DFT results

[r2SCAN+rVV10] Ba2N [I4/mcm]: heat of formation = -0.55 eV atom⁻¹
[r2SCAN+U] Co2MnGa2O8 [C2/m]: heat of formation = -1.69 eV atom⁻¹
[r²SCAN] Mg2IrSn [P63/mmc]: heat of formation = -0.45 eV atom⁻¹
[r2SCAN+rVV10] Ag3PSe4 [C2]: heat of formation = -0.13 eV atom⁻¹
[r²SCAN] HgZn2Sb3 [P21/c]: heat of formation = -0.02 eV atom⁻¹
[HSE06] BiCuTeSe [R3m]: heat of formation = -0.27 eV atom⁻¹
[HSE06] Pb2OF2 [P42/nmc]: heat of formation = -1.87 eV atom⁻¹
[r2SCAN+rVV10] ScSe2S [Cmcm]: heat of formation = -1.24 eV atom⁻¹
[r2SCAN+U] Zn6NiO8 [Fm-3m]: heat of formation = -1.46 eV atom⁻¹
[r²SCAN] WO3 [C2]: heat of formation = -2.30 eV atom⁻¹; vs measured: WO3 (P21/c): formation enthalpy -195.7 kcal/mol (298 K)
[r²SCAN] B6TeO12 [R-3]: heat of formation = -2.15 eV atom⁻¹
[r2SCAN+U] VO(BO3) [R3m]: heat of formation = -2.36 eV atom⁻¹
[r2SCAN+D4] PtAuTe4 [P-3m1]: heat of formation = -0.23 eV atom⁻¹
[r²SCAN] Mg4Ta3Au5 [P4/mmm]: heat of formation = -0.41 eV atom⁻¹
[r2SCAN+U] YTi3O6 [Ia-3]: heat of formation = -3.30 eV atom⁻¹
[r²SCAN] La2YSi6N11 [P4bm]: heat of formation = -1.53 eV atom⁻¹